Computed values

Calculations on trigonal BaSr2ZnSi2O8 in P-3m1 ((11-20) plane strained biaxially by -1.5%) with TM yield an E_strain of 4.945 meV/atom and a mean in-plane stress (negative in compression) of -3.894 GPa.
Calculations on orthorhombic Nb5Ni in Cmmm ((001)-plane biaxial strain: +2%, cell clamped out of plane) with MACE-MPA-0 (machine-learned potential) yield an E_strain of 15.49 meV/atom and a mean in-plane stress (negative in compression) of 6.913 GPa.
With rev-vdW-DF2, we obtain for tetragonal ordered Sn0.125Si0.875 in I-42m ((001) plane strained biaxially by -3%) an E_strain of 19.19 meV/atom and a mean in-plane stress (negative in compression) of -4.814 GPa.
Calculations on orthorhombic Cs2Pb2I2Cl3Br in Amm2 (under +5.4% shear between [100] and [001]) with CAM-B3LYP yield an E_strain of 1.838 meV/atom and a shearing stress (τ) of 0.273 GPa.
Calculations on zincblende gallium nitride in F-43m (under +2.4% shear between [110] and [001]) with GFN1-xTB (tight binding) yield an E_strain of 1.623 meV/atom and a shearing stress (τ) of 1.671 GPa.
Calculations on c-boron phosphide (uniaxial [001] strain of -1.2%) with PET-OMAD-S (machine-learned potential) yield an E_strain of 1.315 meV/atom and a uniaxial stress (tension positive) of -3.045 GPa.
With CHGNet 0.3.0 (machine-learned potential), we obtain for D022 VNi3 (uniaxial [001] strain of -0.8%) an E_strain of 0.108 meV/atom and a uniaxial stress (tension positive) of -0.359 GPa.
Calculations on MgHg2ZnSe4 in R3m (+2.4% uniaxial strain along [0001], other dimensions held) with DFT (PBEsol) yield an E_strain of 4.003 meV/atom and a uniaxial stress (tension positive) of 2.006 GPa.
Calculations on orthorhombic ordered Ge0.5Si0.5O2 in Cmmm (under +3% shear between [001] and [100]) with DFT (PBEsol) yield an E_strain of 5.130 meV/atom and a shearing stress (τ) of 6.347 GPa.
With DFT (PBEsol), we obtain for rocksalt lead selenide ((110) plane strained biaxially by -2.4%) an E_strain of 11.08 meV/atom and a mean in-plane stress (negative in compression) of -2.674 GPa.
Calculations on orthorhombic In3Al2P3As2 in Imm2 ((001) plane strained biaxially by -2%) with DFT (PBEsol) yield an E_strain of 5.997 meV/atom and a mean in-plane stress (negative in compression) of -2.021 GPa.
With DFT (LDA), we obtain for InAl3N4 in P3m1 (+1.6% biaxial strain in the (0001) plane) an E_strain of 6.698 meV/atom and a mean in-plane stress (negative in compression) of 5.839 GPa.
With DFT (PBEsol), we obtain for orthorhombic InGaAl2P4 in Amm2 ((001) plane strained biaxially by -0.5%) an E_strain of 0.445 meV/atom and a mean in-plane stress (negative in compression) of -0.601 GPa.
Calculations on zinc-blende InSb in F-43m (+2.4% uniaxial strain along [110]) with SCAN yield an E_strain of 3.377 meV/atom and a uniaxial stress (tension positive) of 1.418 GPa.
Calculations on rhombohedral BaSrAsI in R3m ((11-20) plane strained biaxially by -1.6%) with DFT (r2SCAN) yield an E_strain of 3.503 meV/atom and a mean in-plane stress (negative in compression) of -0.918 GPa.
With rigid-ion Morse (force field), we obtain for 9R-barium metasilicate ((11-20) plane strained biaxially by +2.4%) an E_strain of 12.99 meV/atom and a mean in-plane stress (negative in compression) of 6.800 GPa.